ωB97X-D3(BJ) predicts that gaseous FeCpCl(CO)2 (name: dicarbonylchloro(cyclopentadienyl)iron) has a Cl–Fe–Cp bond angle of 124 deg.